| formula | case | functional | result |
|---|---|---|---|
| product complex of the gas-phase protolysis Rh(hfac)(CO)2 + HI → RhI(CO)2 + Hhfac | singlet; Hhfac: hexafluoroacetylacetone (enol), hfac: hexafluoroacetylacetonate | ωB97X-D3(BJ) | distance between the Rh and O atoms whose bond is broken in the reaction 2.14 Å; Mayer bond index of the Rh-O bond that the reaction cleaves 0.16; distance between the H and I atoms whose bond is broken in the reaction 2.72 Å; Mayer bond index of the H-I bond that the reaction cleaves 0.10; rhodium–iodine distance for the bond that the reaction forms 2.61 Å; Rh–I Mayer BO (bond made in the reaction) 0.72 |
| gas-phase protolysis Rh(C2H4)2(acac) + PH3 → Rh(C2H4)2(PH2) + Hacac | Hacac: acetylacetone (enol), acac: acetylacetonate | ωB97X-D3(BJ) | R_Rh–O (reacting bond in reactant 1) 2.05 Å; Mayer's bond order for the reacting rhodium-oxygen bond in the first-listed reactant 0.72; Hirshfeld charge q_Rh in reactant 1 0.36 e; R_H–P (reacting bond in reactant 2) 1.42 Å; Mayer bond index for the H-P bond that reacts in the second reactant 0.98 |